CaMgRh₂N₂ in Fmmm, No. 69 / SevenNet-l3i5 (machine-learned potential) / E_f -0.39 eV per atom
PrAuSn in P6₃mc, No. 186, using the PrAuGe cell parameters / PBEsol+SOC / calculated energy gap 0.00 eV
NaCaP in P4/nmm, No. 129 / PET-OMAD-S (machine-learned potential) (remark: without LO-TO splitting) / highest-frequency Γ mode without LO–TO splitting 266 1/cm
FrCdI₂Cl in P4/mmm, No. 123 / optPBE-vdW / bulk modulus 23 GPa
BaBi₂S₄ in Cmcm, No. 63, using the SrBi₂S₄ cell parameters / HSE06 / mean NN distance 2.771 angstrom / Ba-site bond length averaged over the 6 nearest neighbours 3.121 angstrom
Sr5CdO6 in C2/m / PBEsol (remark: doubtful) / hole conductivity effective mass (directional harmonic mean) 1.484 mₑ
YCu₄Al₂ in I4/mmm, No. 139 / HSE06 / calculated energy gap 0.00 eV
ZrPS in P4/nmm, No. 129 / PBEsol / bulk resistivity at room temperature 31.6 micro-ohm cm